First-principles data

| formula | symmetry | case | functional | distance from the Mo atom to its nearest neighbour, P (charge +1) [Å] | displacement of the Mo atom from the lattice site (charge +1) [Å] | distance from the Mo atom to its nearest neighbour, P (charge 0) [Å] | displacement of the Mo atom from the lattice site (charge 0) [Å] | distance from the Mo atom to its nearest neighbour, P (charge -1) [Å] | displacement of the Mo atom from the lattice site (charge -1) [Å] |
|---|---|---|---|---|---|---|---|---|---|
| cubic Al1 Ga3 P4 | P-43m | Mo_Ga, alloy with an ordered atomic arrangement | HSE | 2.37 | 0.01 | 2.36 | 0.01 | 2.35 | 0.02 |